First-principles data

We ran r2SCAN+SOC on In2BiS (space group P4/mmm) and found that its density of states N(E) averaged over approximately E_F ± 0.2 eV is 0.348 states/eV per atom and its average electron speed at the Fermi level is 8.635 10⁵ m/s.